Computed values

Ir (iridium) (space group No. 225), (110) face, 16.3 Å slab, with a stepped cut in a cell of 2.72 × 7.69 Å, for the Ir atom 2.46 Å below the outermost atom by r2SCAN (remark: r2SCAN probably overstates the clean faces' magnetism) -> Bader charge -0.07 e, nearest-neighbour Ir-Ir distance 2.678 Å
NiSi$_{2}$ (nickel disilicide) (space group No. 225), (100) face, fluorite-type structure, 16.2 Å slab, with a stepped cut in a cell of 5.38 × 5.38 Å, for the Ni atom 2.39 Å below the outermost atom by r2SCAN -> Bader charge -0.93 e, shortest Ni-Si interatomic distance 2.274 Å
CuZn (space group No. 221), (111) face, 16.9 Å slab, with a stepped cut in a cell of 4.13 × 7.15 Å, for the Cu atom 1.38 Å below the outermost atom by r2SCAN (remark: may depend on the slab's thickness) -> Bader charge -0.23 e, shortest Cu-Zn interatomic distance 2.5 Å